DFT results

* SrPdTl₂ (Cmcm, no. 63), r2SCAN structure, axes a < c < b: r2SCAN+SOC product ρλ of resistivity and mean free path (constant mean free path, along a) 13.8 ×10⁻¹⁶ Ω m², product ρλ of resistivity and mean free path (constant mean free path, along b) 26.6 ×10⁻¹⁶ Ω m², product ρλ of resistivity and mean free path (constant mean free path, along c) 23.4 ×10⁻¹⁶ Ω m², product ρλ of resistivity and mean free path (constant mean free path, from the conductivity's mean over directions) 19.6 ×10⁻¹⁶ Ω m²
* one Cu atom on free-standing graphene with a single C vacancy whose 3 rim atoms are replaced by N, where it lands: r2SCAN+rVV10 (remark: this method missed its lab check) distance from the sheet's mid-plane 1.27 Å
* gaseous SiCl3(OSiMe3), name: trichloro(trimethylsiloxy)silane: binary-encounter-Bethe (BEB) theory on Hartree-Fock orbitals with an ωB97M-V threshold (remark: not checked against measurements) electron-impact ionization rate coefficient (Maxwellian electrons, kT = 2 eV) 3.1e-16 m³/s, electron-impact ionization rate coefficient (Maxwellian electrons, kT = 3 eV) 3.2e-15 m³/s, electron-impact ionization rate coefficient (Maxwellian electrons, kT = 5 eV) 2.5e-14 m³/s, electron-impact ionization rate coefficient (Maxwellian electrons, kT = 10 eV) 1.5e-13 m³/s
* fully passivated Si(100)-2×1 with one OH on each dimer atom along one side of the row and one H on each along the other, band of the O-H stretch of OH bonded to Si (3 modes per cell) at the reacting site before the step O-H* + HfCl4 → O-HfCl3* + HCl, 1.2 nm² cell: PBEsol mean length of the stretching bonds 0.974 Å
* the gas-phase dissociative ionization e⁻ + Zr(allyl)Cl3 → ZrCl3⁺ + allyl + 2 e⁻: B2GP-PLYP-D3(BJ)//ωB97X-D3(BJ) (remark: not checked against measurements) thermochemical threshold energy at 0 K 10.68 eV
* SiO₂ (silicon(IV) oxide) (P3₁21, no. 152), α-quartz structure, in tension along [0001], other stresses relaxed: r2SCAN transverse strain (perpendicular to the load and to [2-1-10], at 13.8% tensile strain) -1.7 %, transverse strain (perpendicular to the load and to [2-1-10], at 15% tensile strain) -2.2 %, transverse strain (perpendicular to the load and to [2-1-10], at 17.5% tensile strain) -3.1 %, transverse strain (perpendicular to the load and to [2-1-10], at 20% tensile strain) -4.1 %, transverse strain (perpendicular to the load and to [2-1-10], at 22.5% tensile strain) -5.0 %, transverse strain (perpendicular to the load and to [2-1-10], at 25% tensile strain) -5.8 %
* the reaction SiH3SiH2* → SiH3* + SiH2* on Mo/Si-terminated tetragonal MoSi2(110): rev-vdW-DF2 Si-Si distance in the transition state (breaking bond) 3.42 Å, magnitude of the transition state's imaginary frequency (rigid slab) 179 cm-1, net Bader charge on the adsorbate in the transition state -0.46 e, zero-point correction to the forward barrier -0.02 eV
* the gas-phase dissociative ionization e⁻ + GaH2(NMe3) → GaH2 + NMe3⁺ + 2 e⁻: PBE0-D3(BJ)//ωB97X-D3(BJ) (remark: not checked against measurements) thermochemical threshold energy at 0 K 8.47 eV
* isolated neutral Sn–Sn diatomic system, lowest electronic state found, relative to the separate atoms: scalar-relativistic Hartree-Fock (remark: not checked against measurements) interaction energy (1.4 Å apart) 51.43 eV, interaction energy (1.5 Å apart) 34.26 eV, interaction energy (1.6 Å apart) 23.01 eV, interaction energy (1.8 Å apart) 10.46 eV, interaction energy (2 Å apart) 4.368 eV, interaction energy (2.2 Å apart) 1.270 eV
* bare TiSi₂(001) in the C54 phase, RuO4 adsorbed, 1.57 nm² cell: transition-state theory on rev-vdW-DF2//r2SCAN+rVV10 (remark: not checked against measurements; includes a rearrangement of the surface; the adsorbed molecule has a nearly broken bond; the slab has a lower form) Arrhenius activation energy of molecular desorption (250 °C) 6.53 eV, log10 of the rate constant of molecular desorption in s⁻¹ (150 °C) -60.1, log10 of the rate constant of molecular desorption in s⁻¹ (250 °C) -45.2, log10 of the rate constant of molecular desorption in s⁻¹ (350 °C) -35.1, log10 of the rate constant of molecular desorption in s⁻¹ (450 °C) -27.9
* the reaction CH2CHC* → CHCHC* + H* on Ni(111): r2SCAN+rVV10//rev-vdW-DF2 (remark: the same calculation in rev-vdW-DF2 missed its lab check) activation barrier from the adsorbed reactant 0.42 eV
* hydrolysis of the Si–N bond in the silicon nitride cluster model Si(NH₂)₂F-NHSiH₃ by water in aqueous solution, 1 further explicit water, in pure water, an alternative to the lowest path found, associative path: LC-ωPBE-D3(BJ)/SMD//B3LYP-D4 (remark: this method missed its lab check; ωB97M-V's Si-N barriers are far below those from measured etch rates) Gibbs energy barrier at 25 °C (largest rise from the reactants or any minimum reached first) 72.2 kJ/mol
* gaseous GeH2(OH2): PBE0-D3(BJ) shortest Ge-H distance (centre to ligand) 1.590 Å, longest Ge-H distance (centre to ligand) 1.600 Å, Ge-O distance (centre to ligand) 2.242 Å, intrinsic atomic orbital charge on the central Ge 0.08 e, Bader charge on the central Ge 0.80 e
* reaction TaCl₃(g) + e⁻ → TaCl₂⁺(g) + Cl(g) + 2e⁻: B2GP-PLYP-D3(BJ)//ωB97X-D3(BJ) (remark: not checked against measurements; a ground state's spin is unsure) thermochemical threshold energy at 0 K 12.58 eV
* *CH₂CH + *O → *CH₂C + *OH on Mo(110): r2SCAN+rVV10//rev-vdW-DF2 (remark: the same calculation in rev-vdW-DF2 missed its lab check) activation barrier from the separately adsorbed reactants 1.56 eV
* WO(OH)* + H* → WO* + H₂O* on Si-terminated tetragonal WSi₂(112): optB88-vdW//rev-vdW-DF2 (remark: this method puts whole depositions too far uphill) reaction energy (each species adsorbed separately) 1.36 eV
* Mo₃Si (trimolybdenum silicide) (Pm3̄n, no. 223), free-standing [111] NW (diameter 0.42 nm), 8 atoms per repeat, as Mo6Si2: PBEsol on rescaled r2SCAN geometries (remark: this method missed its lab check on elements' work functions; partly reconstructed from the ideal cut; counted from a Fermi level inside its gap) work function 4.07 eV
* the gas-phase dissociative electron attachment e⁻ + LaBr2(NH2) → LaBr2⁻ + NH2: ωB97M-V//ωB97X-D3(BJ) (remark: not checked against measurements) thermochemical threshold energy at 0 K 2.94 eV
* gas-phase dissociation Ta(NtBu)Cl → Ta(NtBu) + Cl: B2GP-PLYP-D3(BJ)//ωB97X-D3(BJ) (remark: not checked against measurements) bond dissociation energy at 0 K 4.51 eV
* monoclinic hafnium dioxide, missing hafnium atom (VHf), charge -4, atom: O with 2 Hf at 1.93 to 1.99 Å, 2.1 Å from the defect: HSE06 ΔSCF on r2SCAN geometries (remark: such values missed their lab check) core-level O 1s binding-energy shift (relative to the same site in the perfect crystal) -1.86 eV, core-level O 1s binding-energy shift (relative to the mean over O's sites in the perfect crystal) -2.12 eV
* gas-phase reaction GaH2(SiMe3) → GaH + SiHMe3: transition-state theory on PBE0-D3(BJ) (remark: not checked against measurements) log10 of the high-pressure rate constant in s⁻¹ (200 °C) -2.5, log10 of the high-pressure rate constant in s⁻¹ (300 °C) 0.1, log10 of the high-pressure rate constant in s⁻¹ (400 °C) 2.0
* Ti(OH)₄(H₂O)₂ + C₃H₇NO₃ = Ti(C₃H₆NO₃)(OH)₃(H₂O) + 2 H₂O (aqueous), ligand, in any protonation state: L-serinate: LC-ωPBE-D3(BJ)/SMD//B3LYP-D4 with no outer waters (remark: not checked against measurements, and ωB97M-V/SMD's mean absolute error on binding constants is 8.1 log units) log10 of the equilibrium constant at 25 °C 9.5
* the reaction Ni(tmeda)Cl2* + SiCl3* → Ni(tmeda)Cl* + SiCl4* on Si-terminated NiSi2(111), tmeda: tetramethylethylenediamine: RPBE//rev-vdW-DF2 (remark: this method puts whole depositions too far uphill) reaction energy (each species adsorbed separately) -0.61 eV
* a-InGaZnO₄ cooled at a rate of 270 × 10¹² K/s, O atom (bonded to 1 In, 1 Ga and 2 Zn; 2.78 Å from the defect) at an O vacancy (charge 0; the missing O was bonded to 1 In and 2 Ga; nearest metals Ga at 1.7 Å, In at 2.0 Å, Ga at 2.1 Å, Ga at 3.0 Å and Zn at 3.3 Å): LAK on r2SCAN geometries (remark: such values missed their lab check; a learned potential made the glass) quadrupole coupling C_Q of ¹⁷O 1.76 MHz